{"formula": "tetragonal Co3Cu", "sg": "P4/mmm", "xc": "LDA", "DOS within ~0.2 eV of E_F [states/eV per atom]": 1.213, "mean magnitude of the group velocity on the Fermi surface [10⁵ m/s]": 2.616, "spin polarization around the Fermi energy [%]": -66.83, "max. atomic spin moment m_s [μB]": 1.489}
{"formula": "NbW3", "sg": "Fm-3m", "case": "(110) surface, 6.7 Å film", "xc": "HSE12s+SOC", "DOS within ~0.2 eV of E_F [states/eV per atom]": 0.728}
{"formula": "monoclinic NiV2S4", "sg": "C2/m", "xc": "HSE06", "DOS within ~0.2 eV of E_F [states/eV per atom]": 0.360}
{"formula": "Hf2Ti3Ge4", "sg": "P21/c", "case": "(010) surface, 10.3 Å film", "xc": "optB88-vdW", "DOS within ~0.2 eV of E_F [states/eV per atom]": 0.786}
{"formula": "hexagonal Hf2AlB6(10-10) surface", "sg": "P6/mmm", "case": "film 4.6 angstroms in thickness", "xc": "r²SCAN+SOC", "DOS within ~0.2 eV of E_F [states/eV per atom]": 0.397}
{"formula": "monoclinic Ag3Sn4", "sg": "C2/m", "xc": "r2SCAN", "DOS within ~0.2 eV of E_F [states/eV per atom]": 0.364}
{"formula": "MoRuGe", "sg": "P-6m2", "xc": "r²SCAN+D3(BJ)+SOC", "DOS within ~0.2 eV of E_F [states/eV per atom]": 0.363, "mean magnitude of the group velocity on the Fermi surface [10⁵ m/s]": 5.308}
{"formula": "Hf2FeCu", "sg": "Fm-3m", "xc": "HSE06", "DOS within ~0.2 eV of E_F [states/eV per atom]": 0.555, "spin polarization around the Fermi energy [%]": -14.75, "max. atomic spin moment m_s [μB]": 2.023}
{"formula": "rhombohedral Ba2Pd6GeAs", "sg": "R-3m", "xc": "PBEsol", "DOS within ~0.2 eV of E_F [states/eV per atom]": 0.413, "VRH shear modulus G [GPa]": 26.09, "E_VRH [GPa]": 71.86, "elastic tensor component C11 [GPa]": 147.6, "elastic tensor component C12 [GPa]": 74.40, "elastic tensor component C13 [GPa]": 76.19}
{"formula": "MnPSe4", "sg": "C2/m", "case": "sheet, 2 layers", "xc": "r²SCAN+rVV10", "DOS within ~0.2 eV of E_F [states/eV per atom]": 0.280, "spin polarization around the Fermi energy [%]": -5.47, "max. atomic spin moment m_s [μB]": 3.102}
{"formula": "rhombohedral In5P4As(11-20) surface", "sg": "R-3m", "case": "film 5.8 angstroms in thickness", "xc": "PBEsol", "DOS within ~0.2 eV of E_F [states/eV per atom]": 0.664}
{"formula": "tetragonal WMoAl2(1 1 0) surface", "sg": "P4mm", "case": "film 4.6 angstroms in thickness", "xc": "mBEEF", "DOS within ~0.2 eV of E_F [states/eV per atom]": 0.348}
{"formula": "HfCuGe2", "sg": "P4/nmm", "case": "(100) surface, 7.5 Å film", "xc": "vdW-DF-cx", "DOS within ~0.2 eV of E_F [states/eV per atom]": 0.611}
{"formula": "tetragonal KMnTe2(1 0 0) surface", "sg": "I-4m2", "case": "film 8.5 angstroms in thickness", "xc": "r2SCAN", "DOS within ~0.2 eV of E_F [states/eV per atom]": 0.302, "spin polarization around the Fermi energy [%]": 56.56, "max. atomic spin moment m_s [μB]": 4.327}
{"formula": "orthorhombic Mg2Pd5Al(1 0 0) surface", "sg": "Pbam", "case": "film 13.5 angstroms in thickness", "xc": "optB88-vdW", "DOS within ~0.2 eV of E_F [states/eV per atom]": 0.312}
{"formula": "La2Ni2In", "sg": "P4/mbm", "case": "(100) surface, 7.5 Å film", "xc": "WC", "remark": "doubtful", "DOS within ~0.2 eV of E_F [states/eV per atom]": 0.730}
{"formula": "tetragonal HfTiMnRh", "sg": "P4mm", "xc": "r²SCAN+SOC", "DOS within ~0.2 eV of E_F [states/eV per atom]": 0.227}
{"formula": "orthorhombic VNiGe(0 0 1) surface", "sg": "Pnma", "case": "film 3.5 angstroms in thickness", "xc": "OFR2", "DOS within ~0.2 eV of E_F [states/eV per atom]": 0.968}
{"formula": "cubic YPdAuIn", "sg": "F-43m", "xc": "LDA (VWN)", "DOS within ~0.2 eV of E_F [states/eV per atom]": 0.523, "mean magnitude of the group velocity on the Fermi surface [10⁵ m/s]": 6.871}
{"formula": "orthorhombic Hf2MoPtSi2(1 1 0) surface", "sg": "Pmc2_1", "case": "film 10.1 angstroms in thickness", "xc": "rev-vdW-DF2", "DOS within ~0.2 eV of E_F [states/eV per atom]": 0.682}
{"formula": "tetragonal LaIr4B4(0 0 1) surface", "sg": "P4_2/n", "case": "film 4.0 angstroms in thickness", "xc": "HSE06", "DOS within ~0.2 eV of E_F [states/eV per atom]": 0.301}
{"formula": "rhombohedral Sc4Pt2Ag(0001) surface", "sg": "R-3m", "case": "film 7.4 angstroms in thickness", "xc": "EV93", "DOS within ~0.2 eV of E_F [states/eV per atom]": 0.688}
{"formula": "tetragonal LaRhGa3(1 0 0) surface", "sg": "I4mm", "case": "film 6.4 angstroms in thickness", "xc": "HSE06", "DOS within ~0.2 eV of E_F [states/eV per atom]": 0.542}
{"formula": "IrRhZn4Si2", "case": "thin (11-20)-oriented layer, roughly 8 Å in thickness, outermost Ir sites occupied by Pt", "xc": "vdW-DF-C09", "DOS within ~0.2 eV of E_F [states/eV per atom]": 0.201}